We ran DFT-PBEsol on a SnSiO4(110) slab (C222_1, no. 20) (15.3 Å film) and found that its surface energy is 0.50 J m-2.
We ran PBE+D3 on the (11-20) surface of 6R-CaSi2 (R-3m) (3.9 Å film) (remark: doubtful: it includes the strain energy of another functional's geometry) and found that its surface energy is 1.01 J m-2.
We ran DFT-PBEsol on the (110) facet of lanthanum aluminum germanide (LaAlGe) (I4_1md, no. 109) (6.2 Å film) and found that its surface energy is 1.14 J m-2.
We ran DFT-PBEsol on the (010) surface of IrAl3 (C2/m) (5.8 Å film) and found that its surface energy is 1.66 J m-2.
When a Hg2Cd2SeTe3(11-20) slab (R3m, no. 160) (9.3 Å film) is calculated with DFT-r2SCAN, the surface energy is 0.19 J m-2.
We ran DFT-PBEsol on a rutile tungsten dioxide(001) slab (P4_2/mnm, no. 136) (5.3 Å film) and found that its surface energy is 1.52 J m-2.
We ran AM05 on a hexagonal antiperovskite Ba3NBi(10-10) slab (13.5 Å film) (remark: doubtful: it includes the strain energy of another functional's geometry) and found that its surface energy is 0.46 J m-2.
When the (010) surface of MgZnO2 (Cm) (8.2 Å film) is calculated with rigid-ion Morse (force field), the surface energy is 1.27 J m-2.